Simulation summary

Crystal  Space group  Functional  Remark  Result
MnAl2Si  P63/mmc  SevenNet-l3i5 (machine-learned potential)  -  Voigt–Reuss–Hill shear modulus 44.98 GPa; aggregate Young's modulus Y (VRH) 118.5 GPa; elastic tensor component C11 204.7 GPa; elastic tensor component C12 136.3 GPa; elastic tensor component C13 39.28 GPa; elastic tensor component C33 167.5 GPa
Mg2Al3GaO8  R-3m  PBEsol  -  Voigt–Reuss–Hill shear modulus 92.46 GPa; aggregate Young's modulus Y (VRH) 237.9 GPa; maximum zone-centre vibrational frequency of the computational cell 723.7 1/cm; energy relative to the composition-weighted average of MgAl2O4 and MgGa2O4 in their Fd-3m forms 5.173 meV/atom; Poisson's ratio from the Hill-averaged bulk and shear moduli 0.287; polycrystalline P-wave velocity 8.811 km/s
K5AuIBr3  Cm  PET-OMAD-S (machine-learned potential)  -  Voigt–Reuss–Hill shear modulus 6.41 GPa; aggregate Young's modulus Y (VRH) 16.32 GPa; maximum zone-centre vibrational frequency of the computational cell 127.9 1/cm; energy relative to the composition-weighted average of K5AuI4 and K5AuBr4 in their C2/m forms 3.446 meV/atom; Poisson's ratio from the Hill-averaged bulk and shear moduli 0.272; polycrystalline P-wave velocity 2.449 km/s
Al2Ga2P3Sb  R3m, #160  MACE-MPA-0 (machine-learned potential)  -  Voigt–Reuss–Hill shear modulus 34.81 GPa; aggregate Young's modulus Y (VRH) 90.29 GPa; elastic tensor component C11 123.2 GPa; elastic tensor component C12 49.72 GPa; elastic tensor component C13 45.08 GPa; elastic tensor component C33 141.8 GPa
Zn2AuY2Tb  P-3m1, #164  MACE-MPA-0 (machine-learned potential)  -  Voigt–Reuss–Hill shear modulus 30.50 GPa; aggregate Young's modulus Y (VRH) 79.03 GPa; elastic tensor component C11 109.7 GPa; elastic tensor component C12 43.65 GPa; elastic tensor component C13 40.58 GPa; elastic tensor component C33 111.1 GPa
RhTi3  Fm-3m, #225  MACE-MPA-0 (machine-learned potential)  not the ground state  Voigt–Reuss–Hill shear modulus 23.28 GPa; aggregate Young's modulus Y (VRH) 66.47 GPa; elastic tensor component C11 230.4 GPa; elastic tensor component C12 114.7 GPa; elastic tensor component C44 11.28 GPa; Poisson's ratio from the Hill-averaged bulk and shear moduli 0.428
Ca4AsSbO  I4mm, #107  MACE-MPA-0 (machine-learned potential)  -  Voigt–Reuss–Hill shear modulus 32.01 GPa; aggregate Young's modulus Y (VRH) 77.74 GPa; elastic tensor component C11 95.15 GPa; elastic tensor component C12 28.37 GPa; elastic tensor component C13 22.56 GPa; elastic tensor component C33 74.64 GPa
K6O2S  P-31m, #162  PBEsol  -  Voigt–Reuss–Hill shear modulus 7.63 GPa; aggregate Young's modulus Y (VRH) 20.03 GPa; elastic tensor component C11 29.35 GPa; elastic tensor component C12 14.63 GPa; elastic tensor component C13 13.39 GPa